r2SCAN run on In2Ni4ZrSc (space group P-6m2) finished: elastic constant (C11) = 215 GPa, elastic constant (C12) = 112 GPa, elastic constant (C13) = 93.3 GPa, elastic constant (C33) = 191 GPa, elastic constant (C44) = 44.0 GPa
r2SCAN run on Ga2Mg3Sr2 (space group C2/m) finished: elastic constant (C11) = 63.8 GPa, elastic constant (C12) = 13.4 GPa, elastic constant (C13) = 21.1 GPa, elastic constant (C22) = 80.1 GPa, elastic constant (C23) = 21.3 GPa, elastic constant (C33) = 53.4 GPa
r2SCAN run on CoMnGe (space group Ima2) finished: elastic constant (C44) = 69.1 GPa, elastic constant (C55) = 82.0 GPa, elastic constant (C66) = 88.7 GPa
r2SCAN run on Ba6AuIn (space group R-3) finished: elastic constant (C15) = 1.6 GPa
r2SCAN run on Y6Si2TeS3 (space group C2/m) finished: elastic constant (C44) = 71.8 GPa, elastic constant (C55) = 43.3 GPa, elastic constant (C66) = 42.2 GPa, elastic constant (C15) = 13.6 GPa, elastic constant (C25) = -7.8 GPa, elastic constant (C35) = -5.1 GPa
r2SCAN+U run on KMn2O(HPO4)(PO4) (space group P21/m) finished: elastic constant (C46) = -9.3 GPa
r2SCAN run on Y8P4S3 (space group C2/m) finished: elastic constant (C46) = 0.6 GPa
r2SCAN run on MgAg2CaF6 (space group P21/c) finished: elastic constant (C11) = 116 GPa, elastic constant (C12) = 71.4 GPa, elastic constant (C13) = 62.7 GPa, elastic constant (C22) = 116 GPa, elastic constant (C23) = 55.6 GPa, elastic constant (C33) = 124 GPa
r2SCAN run on triclinic NbBiO4 finished: elastic constant (C24) = 6.7 GPa, elastic constant (C25) = 1.3 GPa, elastic constant (C26) = 1.2 GPa, elastic constant (C34) = 0.7 GPa, elastic constant (C35) = -2.9 GPa, elastic constant (C36) = -7.8 GPa
r2SCAN+rVV10 run on ZnCdTeSe (space group Cc) finished: elastic constant (C44) = 28.0 GPa, elastic constant (C55) = 28.0 GPa, elastic constant (C66) = 12.3 GPa, elastic constant (C15) = 0.4 GPa, elastic constant (C25) = 0.9 GPa, elastic constant (C35) = 0.2 GPa
r2SCAN+rVV10 run on C10H14ClNO3 (space group P21) finished: elastic constant (C11) = 18.0 GPa, elastic constant (C12) = 10.4 GPa, elastic constant (C13) = 10.8 GPa, elastic constant (C22) = 22.0 GPa, elastic constant (C23) = 6.6 GPa, elastic constant (C33) = 21.6 GPa
r2SCAN run on Pt2NiY3 (space group P21/m) finished: elastic constant (C44) = 36.4 GPa, elastic constant (C55) = 31.1 GPa, elastic constant (C66) = 44.2 GPa, elastic constant (C15) = -2.2 GPa, elastic constant (C25) = 0.6 GPa, elastic constant (C35) = 4.6 GPa
r2SCAN run on Zn4AuCu4 (space group I4/mmm) finished: elastic constant (C11) = 203 GPa, elastic constant (C12) = 76.2 GPa, elastic constant (C13) = 127 GPa, elastic constant (C33) = 156 GPa, elastic constant (C44) = 70.0 GPa, elastic constant (C66) = 19.6 GPa
r2SCAN run on InZn2Ir2NiZr3 (space group Amm2) finished: elastic constant (C11) = 169 GPa, elastic constant (C12) = 137 GPa, elastic constant (C13) = 131 GPa, elastic constant (C22) = 235 GPa, elastic constant (C23) = 108 GPa, elastic constant (C33) = 240 GPa
r2SCAN run on LaY2Sn7 (space group Cmmm) finished: elastic constant (C11) = 106 GPa, elastic constant (C12) = 34.0 GPa, elastic constant (C13) = 58.1 GPa, elastic constant (C22) = 93.2 GPa, elastic constant (C23) = 36.1 GPa, elastic constant (C33) = 98.9 GPa
r2SCAN run on SnGa3In (space group P-1) finished: elastic constant (C24) = 14.4 GPa, elastic constant (C25) = 1.6 GPa, elastic constant (C26) = -7.2 GPa, elastic constant (C34) = -0.3 GPa, elastic constant (C35) = 1.1 GPa, elastic constant (C36) = 0.4 GPa